Crystal & Symmetry & expt. & Theory & Result \\
\hline
La$_{2}$Zn$_{2}$O$_{5}$ & Pnma & - & r2SCAN & crystallographic density D$_{x}$ 6.49 g/cm³; energy relative to competing phases 52 meV per atom; E$_{coh}$ per atom 5.50 eV atom⁻¹ \\
YZn8Sc15O32 & R-3m & - & HSE06 & crystallographic density D$_{x}$ 4.43 g/cm³; energy relative to competing phases 48 meV per atom \\
Fe$_{6}$AlGe & R$\bar{3}$m & - & r2SCAN & crystallographic density D$_{x}$ 7.52 g/cm³; energy relative to competing phases 50 meV per atom; E$_{coh}$ per atom 4.51 eV atom⁻¹; DOS at E$_{F}$ 0.93 per eV per atom \\
D019 Co3Pt & P63/mmc & - & r2SCAN & crystallographic density D$_{x}$ 12.88 g/cm³; energy relative to competing phases -49 meV per atom; E$_{coh}$ per atom 5.08 eV atom⁻¹; DOS at E$_{F}$ 0.49 per eV per atom \\
Li$_{2}$Mo$_{3}$S$_{4}$ & P1 & - & r2SCAN & crystallographic density D$_{x}$ 4.81 g/cm³; energy relative to competing phases -18 meV per atom; E$_{coh}$ per atom 4.62 eV atom⁻¹ \\
Sc$_{3}$VO$_{6}$ & R$\bar{3}$ & - & r2SCAN & crystallographic density D$_{x}$ 4.08 g/cm³; energy relative to competing phases 10 meV per atom; E$_{coh}$ per atom 6.93 eV atom⁻¹ \\
Ti$_{5}$MoN$_{6}$ & C2/m & - & r2SCAN & crystallographic density D$_{x}$ 6.07 g/cm³; energy relative to competing phases 34 meV per atom; E$_{coh}$ per atom 6.49 eV atom⁻¹; DOS at E$_{F}$ 0.44 per eV per atom \\
Ti$_{5}$In$_{2}$Al & I4/mmm & - & r2SCAN & crystallographic density D$_{x}$ 5.71 g/cm³; energy relative to competing phases 9 meV per atom; E$_{coh}$ per atom 4.24 eV atom⁻¹; DOS at E$_{F}$ 0.81 per eV per atom \\
AlSb & F-43m & density 4.26 g/cm³ (300 K) & LDA & crystallographic density D$_{x}$ 4.34 g/cm³; energy relative to competing phases -150 meV per atom \\
Ba$_{24}$HfMo$_{7}$O$_{48}$ & P1 & - & r2SCAN & crystallographic density D$_{x}$ 6.24 g/cm³; energy relative to competing phases 28 meV per atom; E$_{coh}$ per atom 5.70 eV atom⁻¹ \\
CaYIr$_{4}$ & F$\bar{4}$3m & - & r2SCAN & crystallographic density D$_{x}$ 13.96 g/cm³; energy relative to competing phases -2 meV per atom; E$_{coh}$ per atom 6.50 eV atom⁻¹; DOS at E$_{F}$ 0.89 per eV per atom \\
cubic SrCl$_{2}$ & - & density 3.05 g/cm³ (cubic), cohesive energy 295.9 kcal/mol, or 4.277 eV per atom & r2SCAN & crystallographic density D$_{x}$ 3.08 g/cm³; E$_{coh}$ per atom 4.32 eV atom⁻¹ \\
TiNb$_{4}$C$_{4}$ & I4/m & - & r2SCAN & crystallographic density D$_{x}$ 7.02 g/cm³; energy relative to competing phases 16 meV per atom; E$_{coh}$ per atom 7.48 eV atom⁻¹; DOS at E$_{F}$ 0.42 per eV per atom \\
RbAg$_{3}$Te$_{2}$ & C2/m & - & r2SCAN+rVV10 & crystallographic density D$_{x}$ 6.55 g/cm³; energy relative to competing phases -19 meV per atom; E$_{coh}$ per atom 3.01 eV atom⁻¹ \\
CaSi$_{2}$O$_{5}$ & P$\bar{1}$ & - & r2SCAN & crystallographic density D$_{x}$ 3.55 g/cm³; energy relative to competing phases 62 meV per atom; E$_{coh}$ per atom 6.32 eV atom⁻¹ \\
Cd3Te2Se & I-4m2 & - & r2SCAN+rVV10 & crystallographic density D$_{x}$ 5.73 g/cm³; E$_{coh}$ per atom 2.53 eV atom⁻¹ \\